the gas-phase ion-pair formation e⁻ + BH2(NCO) → BH2⁺ + NCO⁻ + e⁻ / B2GP-PLYP-D3(BJ)//ωB97X-D3(BJ) (remark: not checked against measurements) / thermodynamic energy threshold E$_{thr}$ at 0 K: 10.56 eV
electron-impact ion-pair formation from gas-phase CoF(CO) giving Co(CO)⁺ and F⁻ / B2GP-PLYP-D3(BJ)//ωB97X-D3(BJ) (remark: not checked against measurements) / thermodynamic energy threshold E$_{thr}$ at 0 K: 9.10 eV
the gas-phase dissociative electron attachment e⁻ + AsI → As⁻ + I / CCSD(T)//ωB97X-D3(BJ) (remark: not checked against measurements) / thermodynamic energy threshold E$_{thr}$ at 0 K: 1.20 eV
gas-phase dissociative electron attachment e⁻ + Si(OH)(OMe)3 → Si(OH)(OMe)2⁻ + OCH3 / PBE0-D3(BJ)//ωB97X-D3(BJ) (remark: not checked against measurements) / thermodynamic energy threshold E$_{thr}$ at 0 K: 3.72 eV
gas-phase dissociative electron attachment e⁻ + Al(EtCp)Me → Al(EtCp) + CH3⁻ / ωB97M-V//ωB97X-D3(BJ) (remark: not checked against measurements) / thermodynamic energy threshold E$_{thr}$ at 0 K: 0.91 eV
gas-phase ion-pair formation e⁻ + GeCp2 → GeCp⁺ + Cp⁻ + e⁻ / r2SCAN-D4//ωB97X-D3(BJ) (remark: not checked against measurements) / thermodynamic energy threshold E$_{thr}$ at 0 K: 6.08 eV
S(OH)⁺ + OH + 2e⁻ channel in electron ionization of gas-phase S(OH)$_2$ / ωB97M-V//ωB97X-D3(BJ) (remark: not checked against measurements) / thermodynamic energy threshold E$_{thr}$ at 0 K: 12.60 eV
appearance of I⁺ from gaseous CHBrI under electron impact (co-products: CHBr + 2 e⁻) / B2GP-PLYP-D3(BJ)//ωB97X-D3(BJ) (remark: not checked against measurements; a ground state's spin is unsure) / thermodynamic energy threshold E$_{thr}$ at 0 K: 12.74 eV
the gas-phase dissociative ionization e⁻ + MoCp2Me2 → MoCpMe2 + Cp⁺ + 2 e⁻ / B2GP-PLYP-D3(BJ)//ωB97X-D3(BJ) (remark: not checked against measurements; a ground state's spin is unsure) / thermodynamic energy threshold E$_{thr}$ at 0 K: 12.40 eV
gas-phase dissociative ionization e⁻ + GeMe(vinyl) → Ge(vinyl) + CH3⁺ + 2 e⁻ / r2SCAN-D4//ωB97X-D3(BJ) (remark: not checked against measurements) / thermodynamic energy threshold E$_{thr}$ at 0 K: 12.70 eV
Fe(CO)$_3$⁺ + NH$_3$ + 2e⁻ channel in electron ionization of gas-phase Fe(CO)$_3$(NH$_3$) / r2SCAN-D4//ωB97X-D3(BJ) (remark: not checked against measurements) / thermodynamic energy threshold E$_{thr}$ at 0 K: 9.17 eV
the gas-phase ion-pair formation e⁻ + Ru(PhEt)(cod) → Ru(PhEt)⁻ + cod⁺ + e⁻, PhEt: ethylbenzene, cod: 1,5-cyclooctadiene / ωB97M-V//ωB97X-D3(BJ) (remark: not checked against measurements) / thermodynamic energy threshold E$_{thr}$ at 0 K: 11.86 eV
gas-phase dissociative electron attachment e⁻ + GaMe(NH3) → Ga(NH3) + CH3⁻ / B2GP-PLYP-D3(BJ)//ωB97X-D3(BJ) (remark: not checked against measurements) / thermodynamic energy threshold E$_{thr}$ at 0 K: 2.64 eV
gas-phase dissociative ionization e⁻ + PCl2(OSiMe3) → PCl(OSiMe3)⁺ + Cl + 2 e⁻ / B2GP-PLYP-D3(BJ)//ωB97X-D3(BJ) (remark: not checked against measurements) / thermodynamic energy threshold E$_{thr}$ at 0 K: 10.52 eV
gas-phase dissociative electron attachment e⁻ + ReO(OMe) → ReO⁻ + OCH3 / B2GP-PLYP-D3(BJ)//ωB97X-D3(BJ) (remark: not checked against measurements) / thermodynamic energy threshold E$_{thr}$ at 0 K: 3.30 eV
gas-phase DEA channel AuCl(NH$_3$) + e⁻ → Au(NH$_3$)⁻ (as loosely bound fragments) + Cl / ωB97M-V//ωB97X-D3(BJ) (remark: not checked against measurements; unsure, as CCSD(T) disagrees) / thermodynamic energy threshold E$_{thr}$ at 0 K: 2.71 eV